Calculated properties

At the r²SCAN's bands with HSE06's correction to the gap (with spin-orbit coupling) level, TlAlTe2 (space group No. 140) (temperature: 300, doping: 20) shows a computed bandgap including spin-orbit coupling (negative if the bands overlap) of 0.90 eV.
At the r²SCAN level, the (100) surface of Na7Sr8Mn8CuH48 (space group Imm2) shows a surface energy σ of 0.5 J m⁻².
According to r²SCAN, a neutral N-site vacancy in Hf4ZnN2 (space group No. 63) has a M_tot(with vacancy) − M_tot(pristine) of 0.00 Bohr magnetons.
At the HSE level, AlGeO3 (space group No. 162) shows a computed bandgap of 5.1 eV.